First-principles data

samarium cobalt carbide SmCo2C2 in No. 139 by r2SCAN → D_calc 8.48 g/cm3, energy relative to the most stable decomposition products 164 meV atom⁻¹, electronic DOS g(EF) 0.44 per eV per atom
thorium antimonide Th4Sb3 in No. 220 by r2SCAN → D_calc 9.92 g/cm3, cohesive energy (E_coh) 5.38 eV atom⁻¹, electronic DOS g(EF) 0.812 per eV per atom
cesium cadmium arsenide Cs2Cd6As5 in No. 166 by r2SCAN → D_calc 5.73 g/cm3, cohesive energy (E_coh) 2.05 eV atom⁻¹, electronic DOS g(EF) 0.339 per eV per atom
Li2 O11 Si5 in No. 5 by r2SCAN+rVV10 → D_calc 2.26 g/cm3, cohesive energy (E_coh) 6.19 eV atom⁻¹
C7 P1 Sr2 in No. 2 by r2SCAN → D_calc 3.10 g/cm3, cohesive energy (E_coh) 6.42 eV atom⁻¹, electronic DOS g(EF) 0.21 per eV per atom
potassium tellurite (K2TeO3) in No. 173 by r2SCAN+rVV10 → D_calc 3.62 g/cm3, energy relative to the most stable decomposition products 29 meV atom⁻¹, cohesive energy (E_coh) 3.80 eV atom⁻¹
cesium lanthanum oxide CsLaO2 in No. 160 by r2SCAN → D_calc 5.93 g/cm3, cohesive energy (E_coh) 5.35 eV atom⁻¹
Na2NiF4 in Pbam by r2SCAN+U → D_calc 3.65 g/cm3